formula, symmetry, functional, result
Ba2Y(BO3)2Cl, P21/m, "r2SCAN+U, at the ground state's structure", estimated energy separation from the Ce³⁺ 5d state to the conduction band minimum 0.49 eV
HP-LaPtSn, -, DFT (r2SCAN), shear modulus 47 GPa; Young's modulus 122 GPa
Nd4Ga2O9, P21/c, "the study of doping limits (r2SCAN, against HSE06's band edges)", "n-type pinning energy below the CBM 1.02 eV; lowest Fermi level attainable by p-type doping, referenced to the VBM 1.30 eV"
Sr₂GeS₄, "Ama2, no. 40", DFT (r2SCAN), magnetization M 0.00 μB per atom
TcIr₈, "I4/mmm, no. 139", r2SCAN+rVV10, magnetization M 0.00 μB per atom
Cd₄ZnTe₅, "I4̄, no. 82", r2SCAN+rVV10, volume per atom 33.2 Å3/atom
CdSnSbP, "Cc, no. 9", r2SCAN+rVV10, volumetric mass density 5.41 g cm⁻³; formation energy ΔE_cp relative to the most competing phases 20 meV/atom; E_coh per atom 2.86 eV per atom
InSn₂Ge₄Te₈, "P1̄, no. 2", r2SCAN+rVV10, shear modulus 11 GPa; Young's modulus 28 GPa